DFT results

Q: What does HSE06+D3 give for Pb16O15S [Cm]?
A: The computed band gap with SOC is 2.33 eV, the volumetric mass density is 9.73 g cm⁻³ and the E_compound − E_competing phases is 40 meV/atom.

Q: What does hybrid DFT (HSE06) give for La12Y11BiO24(O2)12 [Cm, #8]?
A: The computed band gap with SOC is 4.41 eV.

Task: estimate the HSEsol result for TiSn24Ge7O40 [P1].
Answer: computed band gap with SOC 2.17 eV, volumetric mass density 5.84 g cm⁻³ and E_compound − E_competing phases 108 meV/atom

Task: estimate the HSE06+D3 result for Sc16In15SbS48 [P1, #1].
Answer: computed band gap with SOC 2.47 eV, volumetric mass density 3.82 g cm⁻³ and E_compound − E_competing phases 58 meV/atom

Task: estimate the hybrid DFT (HSE06) result for TlSr8Al11O24Se2 [P-4, #81].
Answer: computed band gap with SOC 3.33 eV, volumetric mass density 3.51 g cm⁻³ and E_compound − E_competing phases 47 meV/atom

Task: estimate the r2SCANh result for AgCu15P16N32 [I-4, #82].
Answer: computed band gap with SOC 3.03 eV, volumetric mass density 5.40 g cm⁻³ and E_compound − E_competing phases 15 meV/atom

Q: What does hybrid DFT (HSE06) give for SrCa7Ti8O24 [I-4m2]?
A: The computed band gap with SOC is 3.79 eV, the volumetric mass density is 4.21 g cm⁻³ and the E_compound − E_competing phases is 17 meV/atom.

Q: What does HSE06 (with r2SCAN's spin-orbit coupling added) give for Ag3CuIr4(SO4)8 [C2/m, #12] (gap: HSE06, wavelength: 589, thickness: 500)?
A: The computed band gap with SOC is 2.68 eV and the computed lowest direct gap minus fundamental gap (SOC included) is 0.04 eV.

Task: estimate the r2SCANh result for Mg16ZrSn8Ge7P32 [I-4, #82].
Answer: computed band gap with SOC 2.15 eV, volumetric mass density 3.22 g cm⁻³ and E_compound − E_competing phases 32 meV/atom

Task: estimate the HSEsol result for Sr8Ta15PO48 [P1, #1].
Answer: computed band gap with SOC 4.57 eV, volumetric mass density 7.69 g cm⁻³ and E_compound − E_competing phases 42 meV/atom

Task: estimate the hybrid DFT (HSE06) result for Gd16Bi15GaO48 [R3].
Answer: computed band gap with SOC 3.56 eV

Task: estimate the r2SCANh result for CdZn11Mo12O48 [C2, #5].
Answer: computed band gap with SOC 3.41 eV, volumetric mass density 5.78 g cm⁻³ and E_compound − E_competing phases 8 meV/atom